First-principles data

silicon disulfide (P2₁/c) was studied in LDA, where its CBM effective mass equals 0.47 m_0.

Within r²SCAN, NbMo (Pm3̄m) is found to have an average volume per atom of 16.7 Å³ per atom.

Within HSE06, the Zr_Ti defect in TiNb₅ (C2/m) (1 out of 4) is found to have a DOS near E_F (about ±0.4 eV) of 1.131 states/eV per atom.

The neutral V_Sc defect in Ba₂ScPbO₆ (Fm3̄m) (simulation box of 40 atoms) was studied in r²SCAN (remark: doubtful: the average over energy may be far from the value at the Fermi level itself, and can even change the other way), where its DOS near E_F (about ±0.4 eV) equals 0.851 states/eV per atom.

Within HSEsol, In₂Sn₅ (Immm) is found to have a calculated electronic band gap of 0.00 eV.

The Cd_Mg defect in layered hexagonal MgMoN₂ (1 out of 8) was studied in HSE06, where its substitution energy equals 4.34 eV.

The In_Si defect in ZrSi₂O₆ (C2/c) (1 out of 8) was studied in r²SCAN, where its unit-cell edge length a equals 9.979 Å, its b equals 9.278 Å, its cell length c equals 5.484 Å, its ⟨d_NN⟩ (dopant site, 4-fold coordination) equals 2.006 Å and its change in average atomic volume equals 3.664 %.

Pd₂Au₃In (Fddd) was studied in AM05, where its DOS near E_F (about ±0.4 eV) equals 0.340 states/eV per atom.